compound; symmetry; system; theory; remark; result
3C-SiC; F-43m; Si-site Mn (Mn_Si), neutral defect with 3 unpaired electrons, concentration 1 × 10²⁰ cm⁻³; HSE06 (partly with r²SCAN force constants) + T-matrix and Boltzmann transport; "the same calculation in r2SCAN missed its lab check; leaves out scattering by the defect's spin or reorientation; rough, as its electronic state depends on the k-points; rough, as a distortion around the defect is nearly unstable"; "average defect scattering rate of 2 THz phonons from the force-constant difference alone 2900 ns⁻¹; average defect scattering rate of 3 THz phonons from the force-constant difference alone 390 ns⁻¹; average defect scattering rate of 4 THz phonons from the force-constant difference alone 220 ns⁻¹; average defect scattering rate of 6 THz phonons from the force-constant difference alone 150 ns⁻¹; average defect scattering rate of 8 THz phonons from the force-constant difference alone 150 ns⁻¹; average defect scattering rate of 12 THz phonons from the force-constant difference alone 68 ns⁻¹"
reaction of GeH(OH)3 with H2O to form Ge(OH)4 and H2 in the gas phase; -; -; CCSD(T)//ωB97X-D3(BJ); -; enthalpy change of the reaction at 298 K -40.2 kJ mol⁻¹
amorphous oxide of In and Ga in the atomic ratio 1:2; -; "O atom (bonded to 2 Ga; to 1 In and 2 Ga without the defect; 1.55 Å from the defect) at interstitial H (charge -1; as a hydroxyl; nearest metals Ga at 2.4 Å, Ga at 2.5 Å, Ga at 2.5 Å, In at 2.9 Å and Ga at 3.2 Å)"; r2SCAN meta-GGA; "such values missed their lab check; a learned potential made the glass; metals trap two of the electrons, and in HSE06 such forms are almost never as stable as charge +1"; "C_Q(¹⁷O) 4.26 MHz; quadrupolar asymmetry 0.69"
chlorinated monoclinic HfO2(-111), with 2.3 terminal Cl and 6.9 bridging Cl per nm²; -; recoil ejection of O from the surface, kick 50° from the outward normal at a random open azimuth to the O atom, which has 3 O-Hf bonds to the surface and lies 2.20 Å below the highest atom, 1.31 nm² cell at 0 K, one trajectory after a recoil of 14.02 eV; r²SCAN molecular dynamics; may be off, as the trajectory didn't conserve energy well; "vertical rise Δz of O at 6.41 fs 0.53 Å; vertical rise Δz of O at 12.99 fs 1.03 Å; vertical rise Δz of O at 22.59 fs 1.54 Å; vertical rise Δz of O at 36 fs 2.03 Å; vertical rise Δz of O at 49.25 fs 2.50 Å; vertical rise Δz of O at 69.83 fs 3.03 Å"
(101) face of alpha-cristobalite SiO2 with 2.4 O-bound trimethylsilyl groups and 2.4 OH groups per square nanometre; -; "Cl atom (bonded to Sn; Cl-Sn 2.34 Å) of intact adsorbed SnCl4, areal coverage of 0.61 per square nanometer"; PBEsol ΔSCF on r²SCAN+rVV10 geometries; "its lab check passed, but had no case like this; one of several forms of this termination"; BE(Cl 2p3/2) relative to E_vac of the surface prior to adsorption (single-line experimental calibration) 204.04 eV
gallium nitride GaN; -; defect pair of Ga-site Sc and interstitial N (Sc_Ga–N_i), spin magnetic moments of 2 and 1 μB in charge states +1 and 0, respectively; HSE06 hybrid DFT; -; "ΔQ (+1/0) 2.70 amu^½ Å; maximum ionic displacement between the +1 and 0 charge states 0.26 Å"
Si0.5Ge0.5(100), with OH on each dimer's Si and H on its Ge, on alternate sides of the row; -; "F atom (in C4F6; bonded to C; F-C 1.39 Å; one of 3 alike) of reacted hexafluorobutadiene (inserted into a surface Ge-Si bond), coverage 0.82 per nm²"; HSE06 ΔSCF on r²SCAN+rVV10 geometries; "not checked against measurements; one random arrangement of the alloy; other products may be lower"; F 1s core-level shift vs. the mean of the 6 F atoms bonded to C in gas-phase C4F6 -3.23 eV
rutile GeO2; P42/mnm; vacancy of Ge, net spin 2 μB at charge 0 and 1 μB at charge -1; HISS; "the same atoms are lower as another defect; such values missed their lab check"; "Eem for electron capture at q = 0 (vertical, if radiative) 1.12 eV; E_abs for electron photoemission to the conduction band from q = -1 (vertical) 4.09 eV; vertical emission energy for radiative hole capture at charge state -1 0.95 eV; vertical photoionization energy for hole emission from charge state 0 3.92 eV"
V_S near the a-HfO2/1L-MoS2 interface; -; distance 1.5 Å from interface 1 into the MoS2 monolayer, site bonded to 3 Mo atoms; r²SCAN+rVV10; "one site in one model; one charge is only metastable; a nearby site is lower; a lower state of another sort isn't counted; a broken-symmetry spin state; the same calculation in HSE06 missed its lab check"; trap level Et(-1/-2) measured from EV of the MoS2 monolayer 1.82 eV
gaseous Ir(MeCp)(cod); -; name: (1,5-cyclooctadiene)(methylcyclopentadienyl)iridium; G0W0@ωB97X-D3(BJ)//ωB97X-D3(BJ); not checked against measurements; "electron binding energy of occupied level 19, numbered downward from the highest with degenerate levels taken together 15.0 eV; electron binding energy of occupied level 20, numbered downward from the highest with degenerate levels taken together 16.1 eV; electron binding energy of occupied level 21, numbered downward from the highest with degenerate levels taken together 16.7 eV; electron binding energy of occupied level 22, numbered downward from the highest with degenerate levels taken together 16.9 eV; electron binding energy of occupied level 23, numbered downward from the highest with degenerate levels taken together 17.7 eV; electron binding energy of occupied level 24, numbered downward from the highest with degenerate levels taken together 17.8 eV"
amorphous In-Ga-Zn-O (In:Ga:Zn = 1:3:6); -; "O atom (bonded to 1 Ga and 2 Zn; 3.57 Å from the defect) at an O vacancy holding two H (charge +2; as one H on metal and a hydroxyl; the missing O was bonded to 2 Ga and 1 Zn; nearest metals Ga at 1.8 Å, Ga at 1.9 Å, Zn at 2.6 Å, Zn at 3.2 Å and Ga at 3.4 Å)"; LAK on r²SCAN geometries; "such values missed their lab check; a learned potential made the glass"; C_Q(¹⁷O) 4.08 MHz
clean (111) surface of aluminum; -; "surface Al atom (bonded to 8 Al, and to F of the adsorbate; 0.1 Å above the adsorbate-free surface's top heavy atom) beside the adsorbed product of the step WF5* → WF4* + F* (earlier: WF6 dissociates at its bond to F), areal coverage of 0.91 per square nanometer"; RPBE ΔSCF on r²SCAN+rVV10 geometries; "its lab check passed, but had no case like this; not fully relaxed in its magnetic state; may be in another magnetic state; the product may have lower forms"; "binding energy of the Al 2p3/2 photoemission line (zero at the Fermi level, calibrated using one measured line) 73.09 eV; Al 2p3/2 BE shift from the substrate signal 0.44 eV"